Calculated properties

| Compound | Symmetry | Method | Formation energy [eV per atom] |
|---|---|---|---|
| intermetallic Fe₈Co₂Ni | C2/m | DFT-r2SCAN | -0.09 |
| C₁₂H₁₃N₅O₂S | P1̄ | r²SCAN+rVV10 | -0.17 |
| Ac2ONI | I-4m2 | r²SCAN+rVV10 | -2.45 |
| MgRhPt2 | P4/mmm | DFT-r2SCAN | -0.51 |